[GFN1-xTB (tight binding)] B6N5Sb (Amm2): electronic DOS in a window of about ±0.4 eV centered on the Fermi energy = 0.135 states/eV per atom
[DFT (PBEsol)] CsInHf2Se6 (Amm2), at 4 GPa: electronic DOS in a window of about ±0.2 eV centered on the Fermi energy = 0.237 states/eV per atom
[DFT (PBE)] Mg2Cd2SeTe3 (Fmm2): formation energy = -0.7 eV atom⁻¹
[DFT (PBEsol)] sodium lanthanum ruthenium oxide NaLaRu2O6 (P4/mmm) (remark: doubtful: it includes the strain energy of another functional's geometry): formation energy = -1.8 eV atom⁻¹